DFT results

LAK on r2SCAN geometries run on low-density amorphous InGaZnO₄ (5.24 g/cm³), O atom (bonded to 1 In and 2 Ga; 3.29 Å from the defect) at an O vacancy (charge +2; the missing O was bonded to 2 Ga and 1 Zn; nearest metals Ga at 2.3 Å, Ga at 2.8 Å, Zn at 3.4 Å and In at 4.0 Å) (remark: such values missed their lab check; a learned potential made the glass) finished: ¹⁷O quadrupole coupling C_Q (eQV_zz/h) = 4.19 MHz
r2SCAN+rVV10 run on isolated Ni adatom at the A step of stepped Ru(0001) (square microfacet) (remark: the slab's magnetism may be an artefact) finished: total-energy difference, adatom at the base of the step minus adatom on the terrace = -0.952 eV